Computed values

According to r2SCAN+U, CoGa₂GeO₆ [C2/c] has a NN Ga–O separation of 1.81 Å, a NN Ge–O separation of 1.85 Å and a NN Co–O separation of 2.04 Å.